{"compound": "Ta4Fe3", "space_group": "P6/mmm", "method": "r2SCAN", "mass density [g/cm^3]": 14.12, "decomposition energy ΔEd (compound minus competing phases) [meV atom⁻¹]": 17, "cohesive energy [eV atom⁻¹]": 6.61, "DOS at EF [per eV per atom]": 0.72}
{"compound": "RhLa5Te4", "space_group": "#194", "method": "r2SCAN+rVV10", "mass density [g/cm^3]": 6.73, "decomposition energy ΔEd (compound minus competing phases) [meV atom⁻¹]": 99, "cohesive energy [eV atom⁻¹]": 5.23, "DOS at EF [per eV per atom]": 0.56}